Calculated properties

Crystal & Space group & Functional & net magnetic moment μ [Bohr magnetons per atom] \\
\hline
tetragonal BiSnF$_5$ & P4mm & r²SCAN+rVV10 & 0.00 \\
tetragonal Si$_5$O$_6$ & P-4m2 & r²SCAN+U & 0.00 \\
trigonal Li$_4$TaV$_2$Mo$_5$N$_{12}$ & P321 & PBEsol & 0.05 \\
tetragonal SrBiMnFeO$_5$ & P4/nmm & r2SCAN & 0.00 \\